Formula	Space group	Case	Theory	Remark	Result
Si	-	substitutional indium dopant paired with a substitutional gold dopant (In_Si–Au_Si), charge 0, spin 1, about C3v symmetry, nucleus: Si with 4 Si at 2.35 to 2.36 Å, 5.93 Å from the atom with the most spin, mean of 6 alike	hybrid DFT (HSE06)	the ground state is unsure	Voronoi spin population of the atom 0.030 electrons; s-orbital spin population in the atom's PAW sphere 0.002 electrons; local p-channel spin population (PAW-sphere projection) 0.012 electrons; d-orbital spin population in the atom's PAW sphere 0.001 electrons
monoclinic HfO2	-	tungsten incorporated on the hafnium sublattice paired with lanthanum incorporated on the hafnium sublattice (W_Hf–La_Hf), charge -2, spin 3/2, about C1 symmetry, nucleus: W with 6 O at 2.03 to 2.20 Å, part of the defect and with the most spin	PBEsol on HSE06 geometries	-	Voronoi spin population of the atom 2.033 electrons
diamond-cubic Ge	Fd-3m	Sb on Ge's site next to a vacancy of Ge, at the measured lattice, charge 0, spin 1/2, about Cs symmetry, nucleus: Ge with 3 Ge at 2.45 Å and 1 Sb at 2.66 Å, 6.06 Å from the atom with the most spin	r2SCAN on HSE06 geometries	-	Voronoi spin population of the atom 0.034 electrons
HfZrO4	Pc	La on Zr's site next to Ta on Hf's site, polar orthorhombic phase, Hf and Zr in alternate (001) planes, charge -1, spin 1/2, about C1 symmetry, nucleus: La with 8 O at 2.25 to 2.93 Å, part of the defect, 3.74 Å from the atom with the most spin	hybrid DFT (HSE06)	-	Voronoi spin population of the atom 0.001 electrons
monoclinic ZrO2	P2_1/c	fluorine incorporated on the oxygen sublattice paired with carbon incorporated on the oxygen sublattice (F_O–C_O), charge 0, spin 1/2, on the O site with 4 Zr at a mean 2.21 Å and the O site with 3 Zr at a mean 2.09 Å, about C1 symmetry, nucleus: F with 3 Zr at 2.12 to 2.35 Å, part of the defect, 2.64 Å from the atom with the most spin	r2SCAN on HSE06 geometries	this charge is never the stable one	Voronoi spin population of the atom 0.000 electrons
3C-SiC	F-43m	Zn on Si's site, 3C polytype, charge +1, spin 3/2, about Td symmetry, nucleus: Si with 4 C at 1.88 to 1.89 Å, 3.59 Å from the atom with the most spin, mean of 6 alike	PBEsol on HSE06 geometries	-	Voronoi spin population of the atom 0.000 electrons
AlN	-	zirconium incorporated on the aluminum sublattice paired with beryllium incorporated on the aluminum sublattice (Zr_Al–Be_Al), charge +1, spin 1/2, about C1 symmetry, nucleus: Zr with 5 N at 2.02 to 2.90 Å, part of the defect, 3.79 Å from the atom with the most spin	PBEsol on HSE06 geometries	-	Voronoi spin population of the atom 0.000 electrons
GaN	-	indium incorporated on the gallium sublattice paired with cadmium incorporated on the gallium sublattice (In_Ga–Cd_Ga), charge 0, spin 1/2, about Cs symmetry, nucleus: Cd with 4 N at 2.14 to 2.25 Å, part of the defect, 2.25 Å from the atom with the most spin	r2SCAN on HSE06 geometries	-	Voronoi spin population of the atom 0.039 electrons
cubic diamond (C)	-	substitutional titanium dopant (Ti_C), charge +1, spin 1/2, about C1 symmetry, nucleus: C with 3 C at 1.46 to 1.53 Å and 1 Ti at 1.81 Å, 1.81 Å from the atom with the most spin, the higher in isotropic coupling's size of 2 such	r2SCAN on HSE06 geometries	-	Voronoi spin population of the atom 0.121 electrons
zinc-blende SiGe	F-43m	Cd on Si's site, an ordered alloy, charge 0, spin 1, about C3v symmetry, nucleus: Ge with 3 Si at 2.36 to 2.38 Å and 1 Cd at 2.60 Å, with the most spin, mean of 3 alike	r2SCAN on HSE06 geometries	the ground state is unsure; probably depends on the cell's size	Voronoi spin population of the atom 0.201 electrons
sapphire (Al2O3)	-	interstitial copper atom paired with carbon incorporated on the oxygen sublattice (Cu_i–C_O), charge 0, spin 1/2, about C1 symmetry, nucleus: Cu with 1 C at 1.91 Å, 5 O at 2.04 to 2.10 Å and 2 Al at 2.21 to 2.23 Å, part of the defect and with the most spin	DD-PBE0 on HSE06 geometries	-	Voronoi spin population of the atom 0.430 electrons
tetragonal rutile SnO2	-	niobium incorporated on the tin sublattice paired with indium incorporated on the tin sublattice (Nb_Sn–In_Sn), charge +1, spin 1/2, about Cs symmetry, nucleus: Sn with 6 O at 2.05 to 2.11 Å, 4.9 Å from the atom with the most spin, mean of 2 alike	hybrid DFT (HSE06)	-	Voronoi spin population of the atom 0.000 electrons
GaP	-	gallium-on-phosphorus antisite defect (Ga_P), charge -1, spin 1/2, about Cs symmetry, nucleus: P with 4 Ga at 2.35 to 2.41 Å, 3.78 Å from the atom with the most spin, mean of 2 alike	PBEsol on HSE06 geometries	-	Voronoi spin population of the atom 0.046 electrons
zircon-type HfSiO4	-	iron incorporated on the hafnium sublattice (Fe_Hf), charge +1, spin 7/2, about C1 symmetry, nucleus: Si with 4 O at 1.60 to 1.66 Å, 3.32 Å from the atom with the most spin	hybrid DFT (HSE06)	-	Voronoi spin population of the atom -0.012 electrons; s-orbital spin population in the atom's PAW sphere -0.005 electrons; local p-channel spin population (PAW-sphere projection) -0.011 electrons; d-orbital spin population in the atom's PAW sphere 0.001 electrons
tetragonal ZrSiO4	I4_1/amd	oxygen divacancy (V_O–V_O), charge -1, spin 1/2, about C2 symmetry, nucleus: Si with 3 O at 1.68 to 1.69 Å, 3.32 Å from the atom with the most spin, mean of 2 alike	hybrid DFT (HSE06)	this charge is never the stable one	Voronoi spin population of the atom 0.010 electrons; s-orbital spin population in the atom's PAW sphere -0.005 electrons; local p-channel spin population (PAW-sphere projection) -0.003 electrons; d-orbital spin population in the atom's PAW sphere 0.001 electrons
rutile GeO2	P4_2/mnm	germanium monovacancy paired with silicon incorporated on the germanium sublattice (V_Ge–Si_Ge), charge -3, spin 1/2, about C1 symmetry, nucleus: Si with 6 O at 1.76 to 1.81 Å, part of the defect, 1.8 Å from the atom with the most spin	hybrid DFT (HSE06)	-	Voronoi spin population of the atom -0.010 electrons; s-orbital spin population in the atom's PAW sphere -0.003 electrons; local p-channel spin population (PAW-sphere projection) -0.006 electrons; d-orbital spin population in the atom's PAW sphere -0.003 electrons
GaAs	-	gallium monovacancy paired with tellurium incorporated on the arsenic sublattice (V_Ga–Te_As), charge -1, spin 1/2, about Cs symmetry, nucleus: Ga with 4 As at 2.45 to 2.48 Å, 2.45 Å from the atom with the most spin, mean of 2 alike	DD-PBE0 on HSE06 geometries	sensitive to the k-mesh	Voronoi spin population of the atom 0.019 electrons
hexagonal La2O3	P-3m1	chromium incorporated on the lanthanum sublattice (Cr_La), charge 0, spin 3/2, about Cs symmetry, nucleus: La with 7 O at 2.37 to 2.77 Å, 3.89 Å from the atom with the most spin, mean of 2 alike	hybrid DFT (HSE06)	-	Voronoi spin population of the atom 0.003 electrons; d-orbital spin population in the atom's PAW sphere 0.002 electrons; f-projected spin magnetization within the atom's PAW sphere 0.001 electrons
anatase TiO2	I4_1/amd	yttrium incorporated on the titanium sublattice paired with nitrogen incorporated on the oxygen sublattice (Y_Ti–N_O), charge -1, spin 1/2, about C2v symmetry, nucleus: Y with 5 O at 2.12 to 2.24 Å and 1 N at 2.34 Å, part of the defect, 2.34 Å from the atom with the most spin	hybrid DFT (HSE06)	this charge is never the stable one	Voronoi spin population of the atom 0.007 electrons; s-orbital spin population in the atom's PAW sphere -0.001 electrons; local p-channel spin population (PAW-sphere projection) 0.001 electrons; d-orbital spin population in the atom's PAW sphere 0.003 electrons; f-projected spin magnetization within the atom's PAW sphere 0.002 electrons